Simulation summary

| Compound | Space group | Case | Functional | Remark | CBM effective mass [m_e] |
|---|---|---|---|---|---|
| Sr4ZnO5 | I4 | - | r²SCAN | - | 0.39 |
| C10H10Br4N2Pt | C2/m | - | HISS | - | 2.50 |
| C6H16O4P2 | P-1 | pressurized to 4 GPa | r²SCAN+D3(BJ) | - | 0.97 |
| Sr2HfTiO6 | Fm-3m | pressurized to 10 GPa | TASK | - | 0.69 |
| Ga2STe2 | C2/m | +1.2% shear strain between [001] and [010] | r²SCAN+D3(BJ) | doubtful | 0.30 |
| C8H6N2S6 | P21/c | at 2 GPa | r²SCAN | - | 0.51 |
| FeSbTe | P21/c | +2.25% uniaxial deformation along [100] | GGA-PBEsol | - | 1.68 |
| KAg2PCl6 | R3 | +2% isotropic strain within the (0001) plane | vdW-DF2 | - | 0.83 |
| GeAt2 | P63mc | - | rev-vdW-DF2 | - | 0.17 |
| CClN | I4mm | pressurized to 4.5 GPa | r²SCAN+D3(BJ) | doubtful: two programs disagree under rVV10 | 1.07 |
| chalcopyrite copper aluminium diselenide | - | +3% isotropic strain within the (100) plane | r²SCAN | - | 0.15 |
| C5H9Br4Hg2NO2 | P1 | using the C5H9Cl4Hg2NO2 cell parameters | HSE06+D3 | - | 0.76 |
| Mg4HgS5 | R-3m | - | vdW-DF | - | 0.38 |
| O2IF | Cc | - | TASK | - | 0.75 |
| Ca4Sb2S | I4/mmm | - | GGA-PBEsol | - | 0.29 |
| Mo2VReTe8 | Imm2 | -1% isotropic strain within the (010) plane | rev-vdW-DF2 | doubtful | 0.74 |
| manganese(II) hexafluorotitanate | P-1 | - | r²SCAN | doubtful | 5.16 |
| Pb4CdSe2Te3 | R3m | - | GAM | doubtful | 0.25 |
| K4LiCuAsP | Cm | - | AK13 | - | 0.87 |
| TlBr2I | P63/mmc | - | GGA-PBEsol | - | 0.74 |
| GaAlPAs | P3m1 | +1.5% isotropic strain within the (0001) plane | BEEF-vdW | - | 0.08 |
| Mg7CdO8 | R-3m | - | GGA-PBEsol | - | 0.60 |
| KO | Cmce | +1.5% uniaxial strain along [100] | GGA-PBEsol | - | 0.98 |
| PtSi2O4 | P21/c | -3% uniaxial deformation along [100] | rev-vdW-DF2 | - | 0.65 |